First-principles data

Within r2SCAN ΔSCF, an O atom (neighbours Ga at 1.98 Å (which has 5 O), In at 2.08 Å (4 O), In at 2.16 Å (6 O), In at 2.32 Å (7 O); 4.0 Å from the defect) at an O vacancy (charge +2; the missing O was bonded to 1 In, 2 Ga and 1 Zn; nearest metals Ga at 2.2 Å, Ga at 2.2 Å, In at 2.3 Å, Zn at 2.7 Å and In at 3.3 Å) in amorphous InGaZnO$_4$ (remark: not checked against measurements; a learned potential made the glass; without the cell's charged background, about 0.2 eV higher per unit of positive charge) is found to have an O 1s core-level binding energy shift relative to the O average in the defect-free film of -0.19 eV.
Within RPBE ΔSCF on r2SCAN+rVV10 geometries, an O atom (bonded to H and C, and to Ir of the surface; donating an H bond to O) of intact adsorbed MeOH on Ir(111), with a quarter layer of O in fcc hollows (2×2) (coverage 0.98 per nm²) (remark: not checked against measurements) is found to have a core-level O 1s binding-energy shift (relative to O bonded to H and C in gaseous MeOH, after adding the adsorbate-free surface's work function) of -0.57 eV.
Within PBEsol ΔSCF on r2SCAN+rVV10 geometries, an O atom (in C5H7O; bonded to C, and to Ta of the surface) of reacted acetylacetone (enol) (split into C5H7O (on Ta) and OH (on Ta)) on bare, distorted (100) surface of cubic TaN (surface concentration Γ = 0.65 nm⁻²) (remark: not checked against measurements; the thin slab distorts; the surface is metastable, as it has a lower form; the slab is probably too thin, so it may be 0.4 eV off; other products may be lower) is found to have a core-level O 1s binding-energy shift (relative to O bonded to C in gaseous Hacac, after adding the adsorbate-free surface's work function) of -2.19 eV.
The point defect Se$_{\mathrm{O}}$ in bixbyite indium oxide (Ia$\bar{3}$) (charge 0, atom: O with 4 In at 2.09 to 2.25 Å, 4.3 Å from the defect) was studied in PBEsol ΔSCF on r2SCAN geometries (remark: such values missed their lab check), where its O 1s core-level shift (CLS) referenced to the ideal bulk crystal equals 0.31 eV.
An O atom (bonded to 3 Al at 1.73 to 1.89 Å; 2.2 Å from the defect's centre; 3.0 Å into the amorphous Al2O3 from the interface at the Ga face (0001) of GaN) at an O vacancy (charge 0; 3.6 Å into the amorphous Al2O3 from the interface at the Ga face (0001) of GaN) in a stack of Al$_2$O$_3$/GaN(0001) was studied in HSE06 ΔSCF (remark: atoms' shifts narrowly missed their lab check; one small model of the interface; the glass has partly ordered), where its O 1s chemical shift relative to the same atom in the absence of the defect equals 0.14 eV.
An O atom (in ClMoO2; bonded to Mo) of the adsorbed product of the step O-H* + MoO2Cl2 → O-MoO2Cl* + HCl on hydroxylated hexagonal La2O3(0001), with 10.0 OH per nm² (coverage 0.83 per nm²) was studied in HSE06 ΔSCF on r2SCAN+rVV10 geometries (remark: not checked against measurements; one of several forms of this termination; the surface is metastable, as it has a lower form; the product may have lower forms; a little less sure, as it converged slowly), where its O 1s binding energy shift relative to O bonded to Mo in gas-phase MoO$_2$Cl$_2$ equals -3.81 eV.
An O atom (bonded to P and 2 In of the surface) of reacted O3 (split into 3 × O (on In and P)) on bare InP(110) (coverage 0.68 per nm²) was studied in PBEsol ΔSCF on r2SCAN+rVV10 geometries (remark: not checked against measurements; other products may be lower), where its O 1s binding energy shift relative to O bonded to O in gas-phase O$_3$ equals -6.02 eV.
Within HSE06 ΔSCF, an O atom (bonded to 3 Al at 1.84 to 2.14 Å and 1 In at 2.32 Å; 1.1 Å into the amorphous Al2O3 from the interface) in a stack of amorphous Al$_2$O$_3$ on cubic bixbyite In$_2$O$_3$(001) (remark: atoms' shifts narrowly missed their lab check; one small model of the interface; includes this model's interface dipole) is found to have a core-level O 1s binding-energy shift (relative to the mean line inside the bixbyite In2O3) of 0.48 eV.
An O atom (in H2HfO2; bonded to H and Hf; one of 2 alike) of the adsorbed product of the step O-H* + O-Hf(OH)3* → (O)2Hf(OH)2* + H2O (earlier: HfCl4 binds at O-H and loses Cl as HCl, then H2O replaces the grafted group's Cl with OH, releasing HCl (three times)) on amorphous SiO2 with 4.1 OH per nm² (coverage 0.69 per nm²) was studied in PBEsol ΔSCF on r2SCAN+rVV10 geometries (remark: not checked against measurements; one small patch, and a learned potential made the glass; the surface is metastable, as it has a lower form; the product may have lower forms), where its oxygen 1s core-electron binding energy shift (ΔCEBE) from O bonded to 2 H in gaseous H$_2$O equals -1.93 eV.
An O atom (bonded to 1 Si at 1.65 Å and 2 Hf at 2.12 to 2.35 Å; bonded to the added Si; 4.4 Å into the amorphous HfO2 from the electrode's outer plane) at Si on Hf's site (3.4 Å into the amorphous HfO2 from the electrode's outer plane) in a stack of TiN(001)/a-HfO$_2$/a-SiO$_2$/TiN(001) with 1.7 nm⁻² of excess O was studied in LAK ΔSCF on r2SCAN geometries (remark: atoms' shifts narrowly missed their lab check; one small model of the interface; includes a wider rearrangement of the stack), where its O 1s chemical shift relative to the same atom in the absence of the defect equals 1.16 eV.
V$_{\mathrm{O}}$–F$_{\mathrm{O}}$ in wurtzite beryllium oxide (charge +1, atom: O with 4 Be at 1.59 to 1.67 Å, 2.7 Å from the defect) was studied in r2SCAN ΔSCF (remark: such values missed their lab check), where its O 1s core-level shift (CLS) referenced to the ideal bulk crystal equals 0.69 eV, its initial-state component of the oxygen 1s XPS chemical shift, referenced to the defect-free host equals 0.80 eV and its core-hole screening component of the oxygen 1s XPS chemical shift vs. the defect-free crystal equals -0.11 eV.
An O atom (bonded to 2 Si at 1.59 to 1.64 Å with an angle of 155°; 2.7 Å from the defect's centre; 0.3 Å into the amorphous SiO2 from the interface) at an O vacancy with added N (charge -1; 0.1 Å into the Si0.5Ge0.5 from the interface) in a stack of SiO2 on Si0.5Ge0.5(001) strained to Si was studied in PBEsol ΔSCF on HSE06 geometries (remark: atoms' shifts narrowly missed their lab check; one small model of the interface; the alloy is an ordered stand-in; includes a wider rearrangement of the stack; atoms move off their sites), where its O 1s chemical shift relative to the same atom in the absence of the defect equals -0.68 eV, its O 1s chemical shift due to initial-state effects, relative to the same atom in the defect-free system equals -0.67 eV and its final-state relaxation contribution to the O 1s BE shift vs. the same atom with no defect equals -0.01 eV.
An O atom (neighbours Zn at 1.98 Å (which has 4 O), In at 2.06 Å (5 O), In at 2.10 Å (5 O); 2.53 Å from the defect) at an O vacancy (charge 0; the missing O was bonded to 2 In and 2 Zn; nearest metals In at 2.0 Å, Zn at 2.0 Å, Zn at 2.1 Å, In at 2.4 Å and Zn at 3.4 Å) in a-InZnO (In:Zn = 1:2) was studied in r2SCAN ΔSCF (remark: not checked against measurements; a learned potential made the glass; it may ionize in a larger cell), where its O 1s core-level binding energy shift relative to the O average in the defect-free film equals -0.17 eV.
Within PBEsol ΔSCF on r2SCAN geometries, Nb on Sn's site in rutile SnO2 (P42/mnm) (charge +1, atom: O with 1 Nb at 1.99 Å and 2 Sn at 2.11 to 2.12 Å, 2.0 Å from the defect) (remark: such values missed their lab check) is found to have an O 1s core-level shift (CLS) referenced to the ideal bulk crystal of 0.43 eV.
An O atom (neighbours Zn at 2.00 Å (which has 5 O), Zn at 2.05 Å (4 O), In at 2.10 Å (5 O), In at 2.12 Å (5 O); H at 2.23 Å; 2.23 Å from the defect) at interstitial H (charge -1; as H on metal; nearest metals Ga at 1.6 Å, Zn at 1.9 Å, Zn at 2.3 Å, In at 3.0 Å and Zn at 3.2 Å) in amorphous In-Ga-Zn oxide (In:Ga:Zn = 1:1:2) was studied in HSE06 ΔSCF on r2SCAN geometries (remark: not checked against measurements; a learned potential made the glass; usually not the lowest form at this charge; includes a lasting rearrangement of the glass; without the cell's charged background, about 0.2 eV higher per unit of positive charge), where its O 1s core-level binding energy shift relative to the O average in the defect-free film equals -0.07 eV.
Within HSE06 ΔSCF, an O atom (bonded to 2 Si at 1.62 to 1.63 Å with an angle of 122°; 5.5 Å into the amorphous SiO2 from the interface) in a stack of simulation model 2 of a non-crystalline HfO$_2$ layer over non-crystalline SiO$_2$ (remark: atoms' shifts narrowly missed their lab check; one small model of the interface; includes this model's interface dipole) is found to have a ΔBE(O 1s) vs. the amorphous HfO$_2$ interior mean of 1.74 eV.
Within PBEsol ΔSCF on HSE06 geometries, an O atom (bonded to 3 Al at 1.80 to 1.87 Å; 4.6 Å into the amorphous Al2O3 from the interface) in a stack of bilayer of a-Al$_2$O$_3$ on top of a-Si$_3$N$_4$ (remark: atoms' shifts narrowly missed their lab check; one small model of the interface) is found to have a ΔBE(O 1s) vs. the amorphous Al$_2$O$_3$ interior mean of -0.45 eV, an O 1s binding-energy shift in the initial-state approximation, referenced to the mean line inside the amorphous Al$_2$O$_3$ layer of -0.33 eV and an O 1s final-state shift vs. the mean BE inside the a-Al$_2$O$_3$ layer of -0.12 eV.
Within LAK ΔSCF on r2SCAN geometries, an O atom (neighbours Ga at 1.87 Å (which has 4 O), Zn at 1.95 Å (4 O), Zn at 2.01 Å (4 O), Zn at 2.05 Å (4 O)) in a-GaZnO (Ga:Zn = 1:2) (defect-free, melt-quenched sample 1) (remark: not checked against measurements; a learned potential made the glass) is found to have an O 1s core-level binding energy shift relative to the O average in the defect-free film of 0.45 eV.
Within PBEsol ΔSCF on HSE06 geometries, an O atom (bonded to 3 Al at 1.78 to 1.81 Å; 5.2 Å into the amorphous Al2SiO5 from the interface at the N face (000-1) of GaN) in a stack of Al$_2$SiO$_5$/GaN(0001) (remark: atoms' shifts narrowly missed their lab check; one small model of the interface) is found to have a ΔBE(O 1s) vs. the amorphous Al$_2$SiO$_5$ interior mean of -0.07 eV, an O 1s binding-energy shift in the initial-state approximation, referenced to the mean line inside the amorphous Al$_2$SiO$_5$ layer of -0.08 eV and an O 1s final-state shift vs. the mean BE inside the a-Al$_2$SiO$_5$ layer of 0.01 eV.
Within PBEsol ΔSCF on HSE06 geometries, an O atom (bonded to 1 Zn at 1.93 Å, 1 In at 2.08 Å and 1 Hf at 2.13 Å; 1.5 Å into the amorphous InGaZnO4 from the interface) in a stack of bilayer of a-HfO$_2$ on top of a-InGaZnO$_4$ (remark: atoms' shifts narrowly missed their lab check; one small model of the interface) is found to have a ΔBE(O 1s) vs. the amorphous InGaZnO$_4$ interior mean of -0.85 eV, an O 1s binding-energy shift in the initial-state approximation, referenced to the mean line inside the amorphous InGaZnO$_4$ layer of -0.78 eV and an O 1s final-state shift vs. the mean BE inside the a-InGaZnO$_4$ layer of -0.07 eV.
Within HSE06 ΔSCF, an O atom (bonded to 1 Sn at 1.92 Å and 2 In at 2.15 to 2.18 Å; bonded to the added Sn; 1.1 Å into the amorphous InGaZnO4 from the interface) at Sn on Ga's site with added H (charge +2; 3.1 Å into the amorphous InGaZnO4 from the interface) in a stack of amorphous SiO2 on amorphous InGaZnO4 (remark: atoms' shifts narrowly missed their lab check; one small model of the interface) is found to have a ΔE$_B$(O 1s) referenced to the average line position inside the a-InGaZnO$_4$ layer without the defect of 0.81 eV.
Within PBEsol ΔSCF on r2SCAN geometries, an O atom (bonded to 2 Hf at 1.99 to 2.00 Å and 1 Ti at 2.04 Å; 2.1 Å into the monoclinic HfO2(001) from the electrode's outer plane) in a stack of monoclinic HfO$_2$(001) slab contacted on both sides by TiN(111) (remark: atoms' shifts narrowly missed their lab check; one small model of the interface; the shift's zero is unsure by a few tenths of an eV) is found to have a ΔE$_B$(O 1s) relative to the m-HfO$_2$(001) average taken 3–5.5 Å from the metal electrode of -0.42 eV, an O 1s ΔBE (initial-state part, ref. mean BE in m-HfO$_2$(001) at 3–5.5 Å from the metal) of -0.15 eV and a final-state contribution to the O 1s core-level shift relative to the mean line 3 to 5.5 Å from the metal in monoclinic HfO$_2$(001) of -0.27 eV.
An O atom (in C5CrO5; bonded to C; one of 4 alike) of reacted Cr(CO)6 (split into C5CrO5 (on Ni and Si) and CO (on Ni)) on clean NiSi(010) (Pnma setting, b the shortest axis) (surface concentration Γ = 0.89 nm⁻²) was studied in RPBE ΔSCF on r2SCAN+rVV10 geometries (remark: not checked against measurements; the thin slab distorts; the surface is metastable, as it has a lower form; other products may be lower), where its ΔBE(O 1s) vs. O bonded to C in Cr(CO)$_6$(g) (adsorbate-free surface work function Φ added) equals -2.69 eV.
Within HSE06 ΔSCF on r2SCAN geometries, O$_{\mathrm{i}}$–Cl$_{\mathrm{O}}$ in sapphire (alumina) (charge -1, atom: O with 4 Al at 1.86 to 1.92 Å and 3 O at 2.13 to 2.26 Å, part of the defect) (remark: such values missed their lab check) is found to have an O 1s core-level shift (CLS) referenced to the ideal bulk crystal of -1.76 eV.
An O atom (neighbours Ga at 1.81 Å (which has 4 O), Ga at 1.85 Å (4 O), Ga at 2.17 Å (4 O); 2.59 Å from the defect) at an O vacancy holding one H (charge -1; as H on metal; the missing O was bonded to 3 Ga; nearest metals Ga at 1.4 Å, Ga at 1.6 Å, Ga at 2.2 Å, Ga at 3.4 Å and Zn at 3.4 Å) in a-GaZnO (Ga:Zn = 2:1) was studied in LAK ΔSCF on r2SCAN geometries (remark: not checked against measurements; a learned potential made the glass; metals trap two of the electrons, and in HSE06 such forms are almost never as stable as charge +1; without the cell's charged background, about 0.2 eV higher per unit of positive charge), where its O 1s core-level binding energy shift relative to the O average in the defect-free film equals -0.17 eV.
Within HSE06 ΔSCF on r2SCAN geometries, an O atom (of a hydroxyl; neighbours Zn at 1.92 Å (which has 4 O), In at 2.06 Å (5 O); H at 0.991 Å; 0.99 Å from the defect) at interstitial H (charge -1; as a hydroxyl; nearest metals Zn at 2.4 Å, Ga at 2.5 Å, In at 2.5 Å, In at 3.0 Å and Ga at 3.2 Å) in amorphous In-Ga-Zn-O (In:Ga:Zn = 2:2:1) (remark: a learned potential made the glass; it may ionize in a larger cell; metals trap two of the electrons, and in HSE06 such forms are almost never as stable as charge +1; without the cell's charged background, about 0.2 eV higher per unit of positive charge) is found to have an O 1s core-level binding energy shift relative to the O average in the defect-free film of 0.90 eV.
Within r2SCAN ΔSCF on r2SCAN+rVV10 geometries, an O atom (bonded to H and C, and to Zr of the surface; donating an H bond to O) of intact adsorbed EtOH on hydroxylated monoclinic ZrO$_2$($\bar{1}$11) surface (4.5 bridging OH/nm²) (surface concentration Γ = 0.75 nm⁻²) (remark: not checked against measurements; a bond of the surface opens) is found to have a core-level O 1s binding-energy shift (relative to O bonded to H and C in gaseous EtOH) of -1.56 eV, an initial-state part of the O 1s shift (relative to O bonded to H and C in gaseous EtOH) of 0.74 eV and a final-state (screening) part of the O 1s shift (relative to O bonded to H and C in gaseous EtOH) of -2.30 eV.
An O atom (bonded to 4 Hf at 2.07 to 2.53 Å; 5.2 Å into the amorphous HfO2 from the interface) in a stack of HfO$_2$ on the In-terminated InAs(001) surface was studied in r2SCAN ΔSCF on HSE06 geometries (remark: atoms' shifts narrowly missed their lab check; one small model of the interface), where its ΔBE(O 1s) vs. the amorphous HfO$_2$ interior mean equals -0.42 eV.
Within r2SCAN ΔSCF, an O atom (of a hydroxyl; neighbours In at 2.14 Å (which has 6 O), In at 2.19 Å (6 O), In at 2.39 Å (6 O); H at 0.989 Å; 0.99 Å from the defect) at an O vacancy holding two H (charge +2; as one H on metal and a hydroxyl; the missing O was bonded to 4 In; nearest metals In at 2.0 Å, In at 2.1 Å, In at 2.4 Å, In at 2.6 Å and In at 3.5 Å) in a-InZnO (In:Zn = 1:1) (remark: a learned potential made the glass; without the cell's charged background, about 0.2 eV higher per unit of positive charge) is found to have an O 1s core-level binding energy shift relative to the O average in the defect-free film of 1.33 eV.
The point defect N$_{\mathrm{O}}$ in cuprous oxide (Pn$\bar{3}$m) (charge -1, atom: O with 4 Cu at 1.83 to 1.87 Å, 3.7 Å from the defect) was studied in r2SCAN ΔSCF (remark: such values missed their lab check), where its O 1s core-level shift (CLS) referenced to the ideal bulk crystal equals -0.57 eV, its initial-state component of the oxygen 1s XPS chemical shift, referenced to the defect-free host equals -0.57 eV and its core-hole screening component of the oxygen 1s XPS chemical shift vs. the defect-free crystal equals 0.00 eV.
An O atom (bonded to C, and to 2 Mo of the surface) of intact adsorbed HCOOH on half-monolayer (2×1) phase of O in triply coordinated sites on Mo(110) (surface concentration Γ = 0.89 nm⁻²) was studied in PBEsol ΔSCF on r2SCAN+rVV10 geometries (remark: not checked against measurements; at best metastable, as a reacted form is lower), where its ΔBE(O 1s) vs. O bonded to C in HCOOH(g) (adsorbate-free surface work function Φ added) equals -0.88 eV.
Within PBEsol ΔSCF on r2SCAN+rVV10 geometries, an O atom (bonded to H and C) of intact adsorbed HCOOH on bare Cu(111) surface (surface concentration Γ = 1.14 nm⁻²) (remark: not checked against measurements) is found to have a ΔBE(O 1s) vs. O bonded to H and C in HCOOH(g), bare-surface work function added of -2.33 eV.